r2SCAN+rVV10 gives BaCu2Sb2Se6 in P-1 a calculated least direct gap slope with log volume of 1.38 eV and a hydrostatic bulk modulus of 13.7 GPa.
r2SCAN predicts that rhombohedral Ba₇Zr(BO₃)₆ in R3̄ has a calculated least direct gap slope with log volume of -2.78 eV and a hydrostatic bulk modulus of 56.3 GPa.
r2SCAN+rVV10 gives monoclinic Bi₂InS₄Cl in C2/m a calculated least direct gap slope with log volume of 1.14 eV and a hydrostatic bulk modulus of 43.0 GPa.
r2SCAN+rVV10 gives rhombohedral Ho₇PtI₁₂ in R3̄ (remark: 4f levels left out; 4f moments left out) a calculated least direct gap slope with log volume of -0.39 eV, a log moment slope with log volume of 0.42 and a hydrostatic bulk modulus of 25.3 GPa.
r2SCAN+U gives monoclinic BiCoO(PO₄) in P2₁/c a calculated least direct gap slope with log volume of 0.98 eV, a log moment slope with log volume of 0.00 and a hydrostatic bulk modulus of 88.3 GPa.
r2SCAN predicts that alpha-Gd₂Mo₃O₁₂ has a calculated least direct gap slope with log volume of -2.47 eV, a log moment slope with log volume of 0.01 and a hydrostatic bulk modulus of 74.4 GPa.